WGeSi, (100)-oriented slab, ≈8 Å thick, Ge → Pt substitution at the outermost Ge sites
functional: DFT (PBE)
mean density of states in a window of roughly ±0.2 eV centred on EF: 0.737 states/eV per atom

CdHgZn2S4 [P3m1]
functional: DFT (PBE)
directionally averaged hole effective mass (harmonic mean): 0.291 m_e
VRH shear modulus G: 21.93 GPa
polycrystalline Young's modulus (Hill): 58.49 GPa
elastic tensor component C11: 85.17 GPa
elastic tensor component C12: 43.65 GPa

GaSc2N3(0 1 0) surface [#71], t_film = 4.5 Å
functional: DFT (PBEsol)
electron affinity: 2.73 eV

PbCa2BaO [#123]
functional: DFT (PBE)
calculated bandgap energy: 0.00 eV